Relaxed structures from a DFT study of N on O's site near the interface of amorphous SiO2 on amorphous InGaZnO4

They can include metastable forms and reference structures, such as a clean host or a free molecule. Learned potentials proposed many of the starting structures, and made any amorphous part.

A periodic cell (Ga20In20O150Si35Zn20), relaxed in r2SCAN:
245
Lattice="11 0 0 0 11 0 0 0 26.3236" pbc="T T T"
O 6.825 4.556 0.103
Si 9.485 10.118 0.062
O 4.811 10.308 0.103
O 7.828 10.142 0.158
O 6.869 1.887 0.397
Zn 8.882 2.073 0.407
Zn 0.598 5.766 0.446
O 10.091 0.577 0.474
O 1.985 2.405 0.613
O 1.726 7.421 0.551
Ga 6.356 0.164 0.744
O 4.631 3.394 0.701
O 2.074 10.304 0.697
O 9.703 5.997 0.963
O 10.222 9.052 1.034
O 6.925 7.626 1.16
In 5.779 5.922 1.382
In 0.978 0.829 1.592
Zn 2.995 3.727 1.835
O 9.192 3.242 1.905
In 8.931 7.626 1.882
Ga 1.084 8.683 1.889
O 1.184 4.746 2.068
O 6.143 10.834 2.501
O 4.156 5.481 2.59
Ga 10.787 3.672 2.688
Zn 4.61 9.531 2.687
O 2.762 8.591 2.842
O 0.01 7.51 3.047
O 0.688 10.281 3.057
O 0.525 2.066 3.21
Zn 7.998 2.519 3.174
O 3.566 0.11 3.274
O 6.189 2.856 3.435
O 6.732 5.578 3.47
O 8.318 8.727 3.531
O 3.505 3.048 3.63
Zn 3.684 7.082 3.704
Ga 5.134 4.345 3.769
Zn 0.91 5.929 3.774
Zn 7.521 10.403 3.846
In 5.1 1.226 4.036
Ga 2.267 10.112 4.079
O 8.607 0.998 4.191
O 5.167 8.322 4.209
O 10.412 4.582 4.289
Zn 6.853 7.453 4.44
In 10.669 0.731 4.667
In 9.978 8.206 4.8
In 8.348 4.963 4.873
O 2.427 6.258 4.944
Ga 2.629 2.333 5.097
O 1.767 0.705 5.318
O 6.295 10.978 5.312
O 8.424 6.924 5.443
O 4.82 4.777 5.543
O 2.621 9.169 5.629
O 10.619 9.918 5.706
O 4.291 1.95 5.939
Zn 5.189 9.387 5.965
O 7.4 3.451 6.089
Zn 10.849 3.726 6.115
O 0.235 7.097 6.131
O 1.813 3.646 6.175
O 10.085 1.942 6.318
Ga 3.115 5.043 6.281
In 7.871 1.278 6.369
Ga 1.981 7.638 6.439
Ga 5.556 3.613 6.832
O 9.534 4.93 7.01
O 6.235 8.069 7.011
In 1.967 10.54 7.183
O 3.239 6.556 7.394
O 8.169 10.534 7.507
Ga 10.189 6.614 7.58
Zn 10.017 9.86 7.553
O 4.31 10.163 7.582
Ga 4.492 0.992 7.659
O 6.062 1.931 7.715
O 3.814 3.971 7.849
Ga 8.118 4.102 7.941
O 6.357 4.963 8.018
Zn 5.314 6.692 7.98
Ga 7.55 8.841 8.009
O 9.272 8.102 8.132
O 2.729 1.255 8.16
O 1.682 8.638 8.178
Zn 10.321 1.67 8.321
O 0.299 10.991 8.423
O 8.435 2.287 8.465
Ga 2.312 2.991 8.488
O 0.493 6.036 8.801
O 0.51 3.186 8.865
In 2.372 6.962 9.392
Ga 6.824 1.659 9.463
O 8.894 4.789 9.596
O 4.504 7.601 9.645
Zn 4.695 4.197 9.685
Ga 10.746 4.639 9.742
In 4.879 9.63 9.691
O 5.06 0.733 9.764
O 6.986 9.129 9.758
Zn 1.024 9.681 9.923
O 3.192 3.028 10.194
O 6.403 3.372 10.17
Ga 7.466 4.755 10.738
O 3.469 5.545 10.653
O 7.638 0.66 10.806
O 2.89 10.176 10.901
O 1.426 7.97 11.018
In 8.558 9.798 11.017
O 10.553 10.483 10.95
In 3.399 1.185 11.112
O 9.403 6.944 11.248
O 6.557 6.232 11.284
Ga 4.788 6.691 11.418
Zn 2.216 4.096 11.532
O 0.406 4.924 11.456
O 9.78 2.439 11.586
Ga 10.964 1.068 11.769
O 1.53 2.022 11.866
O 8.836 8.023 12.152
In 7.857 2.064 12.264
O 4.662 8.392 12.32
In 0.188 6.937 12.41
O 5.738 2.321 12.457
O 7.853 4.23 12.541
Zn 10.155 4.032 12.698
In 2.517 8.871 12.658
Zn 7.887 6.458 12.806
O 4.537 5.562 13.139
O 3.583 1.067 13.311
O 9.024 10.288 13.251
O 2.191 6.789 13.402
O 2.403 4.134 13.52
O 0.429 8.838 13.521
O 0.377 0.433 13.558
Si 5.112 1.449 13.697
O 5.956 10.991 13.69
In 5.997 4.171 13.822
O 9.858 5.819 13.753
Ga 5.395 9.18 13.802
Si 3.09 5.546 13.931
Si 10.509 10.113 13.937
In 1.728 2.14 14.03
O 8.258 1.858 14.341
O 10.727 3.024 14.289
O 6.83 6.017 14.437
Zn 7.712 10.832 14.53
O 6.896 8.604 14.714
O 3.792 9.314 14.729
O 5.338 2.499 14.902
Si 9.411 2.684 15.162
Si 9.607 5.61 15.354
O 3.447 5.658 15.526
Si 7.171 7.185 15.506
O 8.845 4.168 15.611
O 10.175 10.175 15.561
O 8.731 6.888 15.887
O 2.236 2.203 15.968
O 0.025 5.58 16.12
Si 3.922 9.83 16.275
O 9.783 1.708 16.415
O 5.31 10.705 16.373
O 7.883 10.885 16.577
Si 9.539 0.132 16.691
O 2.644 10.69 16.706
O 6.321 7.154 16.862
Si 3.551 5.119 17.049
O 4.587 3.888 17.088
Si 2.457 1.245 17.201
O 4.145 8.61 17.284
Si 6.462 0.261 17.36
O 6.346 1.854 17.509
O 2.068 4.777 17.605
Si 0.572 5.396 17.619
Si 5.134 7.498 17.901
Si 5.015 2.648 18.014
O 3.786 1.605 18.076
O 4.22 6.191 18.071
O 1.217 1.3 18.227
O 10.063 10.761 18.156
O 0.612 6.882 18.274
O 10.572 4.44 18.459
O 6.455 10.553 18.8
Si 10.963 0.78 19.064
O 5.824 8.052 19.273
O 9.99 2.016 19.435
O 5.404 3.165 19.491
O 2.608 8.007 19.64
Si 1.14 7.324 19.723
Si 10.336 3.55 19.789
Si 5.864 9.557 19.93
O 4.32 9.881 20.303
O 0.487 0.029 20.372
O 0.158 8.411 20.41
O 3.162 4.117 20.466
O 0.694 3.498 20.662
Si 4.733 3.901 20.744
O 9.107 4.164 20.658
O 1.25 6.019 20.656
O 5.377 5.378 20.921
Si 3.334 8.745 20.89
Si 1.776 4.577 21.139
Si 0.649 9.708 21.265
O 6.683 9.734 21.297
O 2.183 9.486 21.739
O 4.097 7.625 21.779
O 4.936 3.023 22.085
Si 5.086 6.4 22.139
Si 8.811 3.987 22.24
O 7.524 3.057 22.497
O 6.514 7.007 22.529
O 10.802 9.893 22.592
O 1.959 4.691 22.735
Si 6.749 10.38 22.81
O 6.066 0.847 22.875
O 10.173 3.419 22.895
O 8.935 8.072 22.872
Si 6.115 2.448 23.035
O 8.575 5.428 22.971
O 8.336 10.649 23.052
O 4.437 5.511 23.346
Si 7.924 6.885 23.271
Si 9.456 9.537 23.354
Si 3.003 4.989 23.929
O 6.143 9.404 23.918
Si 10.616 3.424 24.456
O 0.778 2.304 24.632
O 5.852 2.902 24.566
O 3.055 3.594 24.766
O 2.508 6.243 24.829
O 7.7 6.89 24.88
O 9.834 9.583 24.91
O 3.005 0.829 25.075
O 10.953 4.88 25.095
O 3.039 8.969 25.079
O 9.163 3.13 25.186
Si 2.258 2.283 25.336
In 8.717 5.177 25.728
In 6.26 8.409 25.673
Si 2.967 7.482 25.79
Si 3.228 10.4 25.875
Si 5.943 3.178 26.173
O 4.509 7.207 26.294

A periodic cell (Ga40In40NO299Si70Zn40, charge +5), relaxed in HSE06:
490
Lattice="11 11 0 -11 11 0 0 0 26.3236" pbc="T T T"
Si -1.681 10.017 0.043
O -4.164 15.538 0.015
Si 9.406 10.173 0.118
O -6.307 10.313 0.147
O 4.749 10.278 0.088
O -3.373 9.964 0.164
O 7.748 10.1 0.241
O -1.168 11.476 0.316
Zn -2.115 13.043 0.345
O -4.249 12.872 0.446
O 6.729 12.902 0.403
O 1.557 7.47 0.51
Zn 0.485 16.825 0.476
O 1.667 18.446 0.53
Zn 0.461 5.784 0.557
O 9.953 11.633 0.599
Zn 8.769 13.206 0.592
O 4.661 14.769 0.555
O 1.998 2.415 0.701
O -9.024 10.333 0.729
Ga -4.739 11.127 0.735
Ga 6.28 11.163 0.716
O 2.141 13.474 0.671
O -6.352 14.648 0.668
O 2.107 10.413 0.798
In -5.555 5.803 0.917
In 5.422 5.778 1.01
O -1.439 5.984 1.006
O -1.424 17.071 0.959
O -4.262 7.42 1.091
O 6.64 7.5 1.108
O -0.992 9.009 1.135
O -0.892 20.079 1.088
In -10.129 11.86 1.594
In -2.344 18.683 1.706
In -2.32 7.555 1.904
Ga 0.912 8.741 1.869
O -1.847 14.206 1.894
Zn 3.035 14.867 1.884
Ga 1.053 19.707 1.878
Zn 2.912 3.685 1.974
O 1.108 15.74 2.083
O -1.966 3.222 2.191
O 1.05 4.732 2.187
In 1.874 12.007 2.151
O -4.89 10.825 2.519
O 6.023 10.855 2.485
Zn 4.55 9.45 2.615
O 4.231 5.45 2.658
Ga -0.261 14.608 2.68
O 4.326 16.488 2.66
O 2.665 8.499 2.817
Zn -6.396 9.519 2.771
Ga -0.349 3.682 2.866
O -8.243 8.594 2.851
O 0.037 18.519 3.028
O -0.051 7.497 3.073
O 0.701 10.28 3.105
Zn -3.048 13.392 3.059
O 0.666 21.297 3.077
O 0.462 2.066 3.246
O 5.974 13.911 3.188
O 3.478 10.974 3.326
O 0.446 13.041 3.295
O -7.419 11.067 3.441
O 3.117 13.561 3.371
O 8.174 8.653 3.452
Zn 7.822 13.566 3.509
O -4.8 13.833 3.503
Zn 3.632 7.033 3.691
O -2.814 8.572 3.657
O -7.516 13.979 3.696
O -4.166 16.54 3.705
Zn 0.856 16.916 3.73
Zn 3.682 18.091 3.735
Zn 7.43 10.376 3.805
Ga -5.708 15.408 3.811
Ga 5.525 15.579 3.79
Zn 0.822 5.934 3.857
Zn -3.538 10.33 3.854
O -3.998 5.665 3.952
In 5.018 12.249 3.961
Ga 2.205 9.883 4.122
Ga -8.78 10.081 4.102
In -5.913 12.236 4.099
O 5.103 8.3 4.16
O -2.451 11.94 4.192
O 8.54 11.918 4.245
O -5.853 8.306 4.332
O -0.674 15.537 4.293
O -0.667 4.572 4.5
Zn 6.791 7.418 4.479
In -0.389 11.655 4.627
In -1.086 19.197 4.641
In -0.379 0.729 4.657
In -1.025 8.198 4.771
Zn -4.145 7.46 4.859
O 2.382 17.216 4.893
O 2.402 6.204 4.955
In -2.622 16.018 5
Ga 2.503 13.241 5.082
Ga -8.394 13.267 5.142
O 6.219 10.967 5.287
In -2.613 4.987 5.392
O -4.717 10.972 5.356
O 1.681 11.605 5.37
O -9.306 11.676 5.396
O 4.717 15.629 5.446
O -2.565 18.003 5.526
O 7.272 14.207 5.613
O -6.191 15.736 5.576
O -0.676 20.919 5.605
O -8.527 9.144 5.668
O 2.619 9.08 5.686
O -0.505 9.897 5.723
O -2.383 6.995 5.85
O 4.193 12.907 5.822
Zn 5.052 9.392 5.878
Zn -5.882 9.381 6.021
O -6.74 12.913 6.02
O 0.212 7.072 6.111
O -3.616 14.456 6.136
Zn -0.17 14.67 6.094
O 0.123 18.153 6.085
O 1.821 3.591 6.246
O 1.806 14.604 6.175
O -0.959 1.923 6.308
Zn -0.159 3.707 6.315
Ga 3.095 5 6.258
In -3.146 12.283 6.331
O -0.971 12.905 6.304
Ga 3.096 16.018 6.253
In 7.876 12.252 6.379
Ga 1.871 18.577 6.388
Ga 1.926 7.576 6.485
Ga 5.628 14.602 6.712
O 6.127 8.001 6.857
Ga -5.471 14.588 6.87
O -4.729 8.025 7.015
O -1.502 15.917 6.981
In -9.036 10.528 7.247
In 1.929 10.523 7.219
O -1.569 4.832 7.3
O 3.158 6.48 7.416
O 2.929 17.447 7.385
Ga -1.007 6.686 7.472
O 4.234 10.202 7.517
Ga 4.406 12.028 7.518
Ga -0.905 17.637 7.516
Zn -0.96 20.769 7.464
Zn -1 9.88 7.591
O -6.761 10.171 7.59
O -2.844 10.623 7.561
O 6.026 12.903 7.568
O -4.433 4.966 7.666
O 8.153 10.534 7.732
Ga -6.528 11.991 7.74
Ga 7.435 8.75 7.836
O -4.941 12.927 7.763
O 3.837 3.937 7.877
Zn 5.178 6.685 7.924
O 3.902 14.939 7.869
Ga -2.91 15.098 7.947
Ga -3.456 8.929 7.963
O 2.67 12.304 8.105
O -4.685 15.934 8.109
O 1.601 8.646 8.154
O -1.838 19.1 8.157
O 1.556 19.677 8.226
Zn -0.7 1.694 8.296
O -1.769 8.175 8.284
O -8.308 12.24 8.281
Zn -0.692 12.696 8.316
Zn -5.243 6.676 8.404
O -10.791 10.982 8.392
O 8.395 13.268 8.436
Ga 2.307 14.053 8.415
Ga 2.305 3.014 8.458
O 0.27 11.011 8.477
O -2.564 13.34 8.528
Ga -3.055 4.084 8.581
O 0.395 6.168 8.722
O 0.495 3.257 8.752
O 0.491 14.27 8.772
O 0.363 17.149 8.806
In 2.305 17.98 9.347
In 2.237 7.031 9.394
Ga 6.59 12.653 9.362
O -6.642 7.632 9.505
O 4.374 7.692 9.512
Ga -4.155 12.654 9.468
O -2.124 15.941 9.53
Ga -0.23 4.726 9.631
O 6.816 9.108 9.566
In 4.728 9.7 9.633
O -4.156 9.128 9.674
In -6.243 9.617 9.73
O 4.901 11.786 9.671
Zn -6.287 15.185 9.71
Ga -0.276 15.69 9.685
O -6.019 11.718 9.762
Zn 4.71 15.121 9.789
O -2.056 4.883 9.934
O 6.529 14.415 9.932
Zn 0.837 9.702 9.979
Zn 0.937 20.613 9.97
In 8.474 10.201 10.078
O 3.011 14.032 10.223
O -7.881 14.075 10.217
O -4.667 6.164 10.442
O -4.566 14.354 10.35
O 3.454 5.633 10.528
O 3.441 16.551 10.602
O 2.769 10.146 10.681
O 7.481 11.808 10.732
Ga -3.523 15.926 10.679
O -8.188 10.118 10.874
O 10.351 10.461 10.871
O -3.506 11.72 10.913
In -7.815 12.153 10.944
In -2.714 9.717 11.012
O -0.759 10.361 10.953
In 3.065 12.134 10.951
O 1.318 8.032 11.092
O 1.411 18.912 11.092
Ga -3.059 5.806 11.236
O -4.584 17.295 11.175
O 0.507 5.018 11.312
Ga -6.206 6.67 11.302
Ga 4.683 6.886 11.264
O -1.211 2.47 11.44
O 0.37 15.924 11.411
Zn 2.339 4.304 11.498
Zn 2.235 15.244 11.517
O -1.426 13.416 11.61
O -2.027 7.234 11.735
In 7.78 13.571 11.793
Ga -0.219 0.992 11.858
O 1.406 1.832 11.901
Ga -0.477 11.9 11.94
O -1.569 18.754 11.879
O 1.231 12.577 12.02
O -6.224 8.399 12.073
O 4.619 8.627 12.098
In -3.422 13.407 12.151
N -2.167 19.75 12.175
O 5.74 13.408 12.333
In 0.109 6.924 12.387
O -3.007 15.502 12.42
Zn -0.535 3.919 12.563
O -3.306 4.521 12.565
In 0.455 17.792 12.586
In -8.269 8.815 12.667
In 2.561 8.982 12.674
Zn -0.923 14.994 12.658
O 4.517 6.022 13.048
O -3.39 9.435 12.958
O 3.619 12.046 13.046
O -7.398 12.145 13.047
O -5.186 13.698 13.144
O 4.715 16.503 13.056
Zn -4.535 16.662 13.102
O 9.105 9.317 13.298
O 2.435 17.702 13.314
O 2.555 4.273 13.434
Si 5.163 12.315 13.393
O 2.55 15.041 13.439
O -0.072 0.225 13.54
O 2.116 6.937 13.458
Ga -5.223 9.094 13.521
O 6.031 10.884 13.519
Zn -2.476 7.802 13.601
O -5.044 11.071 13.626
O -1.153 11.099 13.564
O -0.796 5.523 13.683
O -0.608 8.423 13.747
Ga 5.508 9.066 13.677
O 0.737 19.712 13.676
O 1.315 10.226 13.768
Si -5.978 12.39 13.763
O -0.798 16.671 13.777
Si 3.145 5.742 13.891
In 6.087 15.072 13.877
Si 3.286 16.445 13.878
In 1.946 2.248 13.956
In 1.819 13.027 13.982
O 8.401 12.972 13.992
O -0.065 2.849 14.113
Zn -3.102 11.058 14.125
Si -0.387 20.775 14.075
O 6.681 7.759 14.245
Si -0.196 9.905 14.215
O -0.242 13.784 14.161
O -4.391 7.619 14.386
O -6.943 9.263 14.464
O -2.913 13.117 14.516
O 3.976 9.188 14.697
O 5.542 13.119 14.765
Zn 7.135 11.896 14.918
Si -1.394 2.526 14.953
O -4.445 16.3 15.065
Si -1.232 5.406 15.232
Si -1.459 13.609 15.186
O -6.163 12.909 15.258
In -4.651 14.278 15.307
Si -1.223 16.564 15.332
O -4.596 5.153 15.519
O 3.527 5.675 15.48
O -2.36 6.578 15.462
O 3.493 16.545 15.469
Si -3.921 17.801 15.512
O -1.877 3.954 15.565
Si -4.017 6.616 15.623
O -0.927 20.832 15.594
O -1.899 15.105 15.687
O -2.315 17.708 15.669
O -0.595 10.04 15.797
O 2.068 2.09 15.933
O 2.156 12.998 15.934
O -1.143 1.438 16.126
O 0.062 5.634 16.149
Si -6.919 9.681 16.056
Si 3.989 9.686 16.245
O 0.117 16.707 16.178
O -5.518 10.467 16.325
O -8.187 10.599 16.402
O 5.375 10.554 16.407
O -1.119 12.587 16.377
O -3.043 10.867 16.463
O 7.827 10.915 16.53
O 2.698 10.534 16.636
Si 9.495 10.95 16.614
Si -1.415 11.035 16.754
O 6.467 7.301 16.895
Si 3.626 5.113 16.989
O -4.402 7.33 17.008
O -6.836 8.415 17.033
O 4.444 14.694 17.024
O -6.337 14.813 16.993
Si 3.621 16.069 17.015
Si -8.529 12.057 17.06
Si 2.424 12.049 17.184
O 4.159 8.488 17.29
Si -4.452 11.175 17.279
O -4.659 12.827 17.384
Si 6.448 11.151 17.451
O 6.27 12.742 17.533
O 2.149 4.8 17.55
Si 0.638 5.42 17.629
O 2.13 15.889 17.629
Si 0.632 16.487 17.684
Si -5.777 7.491 17.848
Si 5.22 7.459 17.918
O 4.411 6.077 18.018
O -7.25 12.51 17.984
Si -6.041 13.542 17.997
Si 4.922 13.539 18.018
O 4.442 17.091 17.964
O 9.963 10.674 18.108
O -9.727 11.881 18.114
O 3.731 12.454 18.073
O 1.19 12.033 18.215
O 0.683 6.893 18.29
O -1.086 10.75 18.286
O 0.615 17.968 18.326
O -0.338 4.458 18.477
O -0.387 15.509 18.477
O -4.508 10.622 18.779
O 6.536 10.449 18.864
Si -0.05 0.654 18.976
Si -0.09 11.734 19.129
O -0.904 2.001 19.209
O -5.271 8.139 19.247
O 5.853 7.976 19.32
O -0.977 13.063 19.367
O -5.667 14.108 19.446
O 5.335 14.138 19.45
O 2.612 19.11 19.633
Si -0.624 3.491 19.741
O 2.644 7.949 19.693
Si 1.163 7.303 19.764
Si -0.675 14.587 19.779
Si 1.176 18.374 19.769
Si -5.139 9.627 19.906
Si 5.902 9.469 19.989
O 4.367 9.83 20.326
O -6.665 9.989 20.311
O 0.197 8.402 20.444
O -10.665 11.001 20.376
O 3.131 4.062 20.455
O 0.348 11.039 20.5
O 3.105 15.007 20.461
O 0.174 19.386 20.526
O -1.875 4.013 20.639
O 1.354 17.029 20.623
O 0.684 3.42 20.68
O 1.231 5.965 20.656
O 0.644 14.52 20.686
Si -6.303 14.854 20.733
Si 4.682 14.886 20.706
O -1.916 15.166 20.661
O 5.321 5.334 20.941
Si 3.344 8.734 20.923
Si -7.661 8.852 20.883
O 5.237 16.398 20.862
Si 1.749 4.521 21.135
Si 1.761 15.564 21.127
O 6.723 9.65 21.343
Si 0.64 9.694 21.331
O -4.293 9.756 21.258
Si 0.626 20.734 21.312
O 2.203 9.532 21.725
O -8.814 9.603 21.725
O 4.086 7.615 21.834
O -6.926 7.704 21.765
O 4.95 14.037 22.045
Si -5.994 6.427 22.084
O -6.063 13.967 22.053
Si -2.189 3.907 22.221
Si 5.051 6.365 22.159
Si -2.19 15.023 22.251
O -4.532 6.965 22.446
O 6.487 6.961 22.542
O 7.534 13.974 22.498
O -3.497 14.129 22.538
O 1.932 4.624 22.728
O -0.146 9.753 22.715
O 1.902 15.681 22.721
O -0.192 20.911 22.663
O -2.087 7.991 22.759
Si -4.217 10.361 22.78
Si 6.739 10.371 22.813
O 6.012 11.811 22.809
O -2.472 5.364 22.909
O -4.851 11.845 22.86
O -0.839 14.446 22.92
O -2.097 19.121 22.941
O -0.859 3.383 22.97
Si -4.88 13.435 23.019
Si 6.097 13.406 22.977
O -2.401 16.472 22.99
O -2.628 10.562 23.052
O 8.309 10.682 23.085
Si -3.118 6.831 23.161
O 4.359 16.56 23.315
Si -3.097 17.912 23.278
O 4.382 5.501 23.38
Si -1.557 9.406 23.364
Si 9.441 9.588 23.4
Si 2.923 5.014 23.927
O -4.888 9.404 23.871
O 6.11 9.426 23.935
Si 2.934 16.021 23.897
Si -0.443 3.41 24.532
O 5.791 13.84 24.511
Si -0.426 14.457 24.485
O -5.222 13.842 24.557
O 2.356 6.31 24.728
O 0.726 2.316 24.76
O -3.347 6.872 24.777
O 0.729 13.36 24.755
O 2.998 14.646 24.767
O 2.388 17.293 24.753
O 2.97 3.669 24.851
O -3.359 17.916 24.887
O -1.355 9.3 24.955
O -1.211 20.692 24.966
O -0.119 4.894 25.144
O -8.107 9.047 25.058
O 2.867 9.044 25.078
O -8.046 11.882 25.136
O 2.974 11.878 25.094
O -0.121 15.922 25.135
O -1.892 14.18 25.185
O -1.861 3.127 25.305
Si 2.218 2.331 25.405
Si 2.232 13.331 25.378
In -2.272 5.252 25.634
In -4.718 8.394 25.596
In 6.127 8.388 25.626
Si 2.76 7.536 25.71
In -2.307 16.211 25.675
Si 2.833 18.541 25.687
Si -7.864 10.437 25.9
Si 3.15 10.447 25.881
O -6.604 7.252 26.124
Si -5.068 14.175 26.132
Si 5.951 14.215 26.068
O 4.309 7.217 26.19
O -4.107 4.537 26.287
